Task: estimate the rev-vdW-DF2 result for Mo2STe3 (P3m1) (-2% biaxial strain in the (0001) plane).
Answer: CBM effective mass 0.49 m_0

Q: What does LAK give for bcc Ta?
A: The DOS within ~0.2 eV of EF is 1.251 states/eV per atom and the average vF is 5.824 10⁵ m/s.

Task: estimate the DFT-r2SCAN result for HfZrCN (P3m1).
Answer: volume per atom 12.3 A^3/atom

Q: What does DFT-PBE give for ZrNF (F-43m)?
A: The average ε∞ is 6.725, the static refractive index n(0) averaged over directions is 2.593 and the birefringence n∥ − n⊥ relative to the optic axis is 0.000.

Task: estimate the PET-OMat-S (machine-learned potential) result for TiSiC2 (Pm).
Answer: softest optical mode frequency at q = 0 (negative if unstable) 95.32 1/cm

Task: estimate the rVV10 result for Hf3WS4Te4 (P3m1).
Answer: E_form -0.74 eV atom⁻¹

Q: What does DFT-PBEsol give for Al3PAs2 (P3m1) (at 1 GPa)?
A: The volume per atom is 21.8 A^3/atom.

Q: What does DFT-r2SCAN give for Zn2GeSiN4 (Pc) (+3% biaxial strain in the (010) plane, other dimensions held)?
A: The calculated band gap is 2.74 eV.

Task: estimate the DFT-PBEsol result for alpha′-FeCo (remark: without LO-TO splitting).
Answer: ω_max(Γ) 258 1/cm

Task: estimate the LAK result for Cr2WTiC2 (P4mm) (+0.75% uniaxial strain along [110]).
Answer: calculated band gap 0.00 eV

Task: estimate the DFT-PBE result for Pd (at 6 GPa).
Answer: DOS within ~0.2 eV of EF 2.187 states/eV per atom and average vF 2.875 10⁵ m/s

Q: What does PBE0@PBE give for Hf3N2O3 (Cmcm) (at 8 GPa)?
A: The calculated Eg (direct) is 5.600 eV.